Compound; Symmetry; Method; ρ [g/cc]; Average distance from each atom to its closest neighbor [Å]; Cell parameter a [Å]; Lattice parameter b [Å]; c lattice constant [Å]; Mean bond length at the Ge site for 6-fold coordination [Å]
MgZnGeO4; No. 74; r2SCAN; 5.229; 1.919; 5.868; 5.879; 8.334; 1.924